r2SCAN meta-GGA predicts that a neutral missing Na atom in sodium strontium arsenide (NaSrAs) (space group F4̄3m) (cell size N_atoms = 24) has a total spin moment ms of the cell of 1 μB and a largest on-site spin moment of 0.158 μB.
TM predicts that Ca-site Sr in calcium cobalt fluoride (CaCoF₅) (space group C2/c) (1-in-4 replacement) (remark: not the ground state) has a total spin moment ms of the cell of 16 μB and a largest on-site spin moment of 3.183 μB.